r2SCAN predicts that SrGeOS in Pbcm, no. 57 has a lattice vibrational free energy at 50 K of 41 meV atom⁻¹, a lattice vibrational free energy at 100 K of 38 meV atom⁻¹, a lattice vibrational free energy at 200 K of 22 meV atom⁻¹, a lattice vibrational free energy at 298 K of -3 meV atom⁻¹, a lattice vibrational free energy at 600 K of -123 meV atom⁻¹ and a lattice vibrational free energy at 1000 K of -340 meV atom⁻¹.

r²SCAN+rVV10 gives Hg(HF)2(AsF6)2 in P-1 a lattice vibrational free energy at 50 K of 83 meV atom⁻¹, a lattice vibrational free energy at 100 K of 80 meV atom⁻¹, a lattice vibrational free energy at 200 K of 67 meV atom⁻¹, a lattice vibrational free energy at 298 K of 47 meV atom⁻¹, a lattice vibrational free energy at 600 K of -50 meV atom⁻¹ and a lattice vibrational free energy at 1000 K of -232 meV atom⁻¹.